Computed values

WC gives orthorhombic ordered Sn0.5Ge0.5Se (#31) ((010) plane strained biaxially by -0.8%) (remark: doubtful: the gap is so narrow that the bands may be inverted) an effective mass of electrons of 0.21 m_0.
GGA-PBEsol predicts that Rb3LiGe4 (Pnma) has an effective mass of electrons of 0.31 m_0.
GGA-PBE gives monoclinic ordered Ge0.5Si0.5O2 (#5) (-3.6% biaxial (001) strain at constant perpendicular cell length) an effective mass of electrons of 0.58 m_0.
GGA-PBEsol gives cubic CaMgGe (#216) an effective mass of electrons of 0.33 m_0.
revPBE predicts that ZrP2S6 (Fdd2) has an effective mass of electrons of 1.67 m_0.
GGA-PBE predicts that Ag2TeO3 (C2/m) (-2% uniaxial strain along [100]) has an effective mass of electrons of 0.88 m_0.
GGA-PBE gives tetragonal ordered Ge2.5Si0.5N4 (#82) an effective mass of electrons of 0.24 m_0.
r2SCAN+rVV10 predicts that hexagonal BiAlO3 (#194) has an effective mass of electrons of 0.28 m_0.
r²SCAN predicts that tetragonal Sr2TiSnO6 (#87) (P = 6 GPa) (remark: doubtful) has an effective mass of electrons of 0.77 m_0.
r²SCAN gives tetragonal Al3As2Sb (#119) (+0.75% [001] uniaxial strain) (remark: doubtful) an effective mass of electrons of 0.33 m_0.
BLYP predicts that cubic ordered NaBr0.75Cl0.25 (#221) (P = 2 GPa) has an effective mass of electrons of 0.34 m_0.
GGA-PBE gives monoclinic scandium niobate (ScNbO4) (#4) (remark: doubtful) an effective mass of electrons of 2.61 m_0.
r²SCAN gives CaCO3 (Pnma) (-1.6% biaxial strain in the (001) plane) an effective mass of electrons of 1.26 m_0.
vdW-DF gives tetragonal RbK2Mn2F7 (#139) ((001) plane strained biaxially by +1%) (remark: not the ground state) an effective mass of electrons of 2.98 m_0.
r²SCAN gives tetragonal Ba3In2O6 (#139) an effective mass of electrons of 0.36 m_0.
r²SCAN predicts that trigonal Zn2HgSeTe2 (#156) (remark: doubtful: the gap is so narrow that the bands may be inverted) has an effective mass of electrons of 0.06 m_0.
LDA gives monoclinic Ti3SiO8 (#5) (remark: doubtful) an effective mass of electrons of 1.39 m_0.
TASK gives orthorhombic ordered GeS0.5Se0.5 (#31) an effective mass of electrons of 0.28 m_0.
GLLB-SC gives B1 strontium selenide (uniaxially strained by +2.4% along [001], zero transverse strain) (remark: doubtful) an effective mass of electrons of 0.42 m_0.
mBJ gives Ta2O5 (Pmm2) (+1% uniaxial strain along [001]) an effective mass of electrons of 0.71 m_0.
RPBE predicts that orthorhombic K2SbNbO6 (#25) has an effective mass of electrons of 0.25 m_0.
revTPSS predicts that TlReS4 (I41/amd) (at 2 GPa) has an effective mass of electrons of 0.60 m_0.
r²SCAN predicts that rhombohedral In2Ga2AlP5 (#160) has an effective mass of electrons of 0.13 m_0.
GGA-PBEsol gives Si2GeO6 (C222) (+1.6% biaxial strain in the (001) plane) an effective mass of electrons of 0.54 m_0.